Al$_{6}$NPAs$_{4}$ (space group Pm, monoclinic) | HSE03 | calculated E$_{g}$ (direct): 0.475 eV
Pt3Au7 (space group Amm2) | DFT-PBEsol | density of states within about 0.2 eV of the Fermi energy: 0.489 states/eV per atom
Ni$_{4}$PtCoMn$_{4}$ (space group P4/m, tetragonal) | DFT-PBEsol (remark: not the ground state) | bulk modulus K: 180 GPa
Li$_{2}$ZnGeO$_{4}$ (lithium zinc germanate) (space group I$\bar{4}$2m, tetragonal) | OFR2 | calculated band-gap energy: 3.10 eV